- tantalum(IV) oxide [P2_1/c]: r2SCAN+rVV10 formation energy -2.9 eV per atom
- LiSr2ReO6 [R-3]: r²SCAN formation energy -2.6 eV per atom
- BaSiS3 [Pnma]: r2SCAN+rVV10 formation energy -1.5 eV per atom
- ZrSnS2 [P6_3/mmc]: GGA-PBEsol formation energy -1.2 eV per atom
- BaZr2Se4 [P21/m]: r2SCAN+rVV10 formation energy -1.8 eV per atom
- Swarts reagent [Pnma]: r2SCAN+D3 formation energy -2.5 eV per atom; vs observed: SbF3 (Ama2): formation enthalpy = -217.2 kcal/mol (298 K)
- KLi5Se3 [Imm2]: r2SCAN+rVV10 formation energy -1.3 eV per atom
- LaBiO2Se [Amm2], non-spin-polarized: r²SCAN formation energy -2.2 eV per atom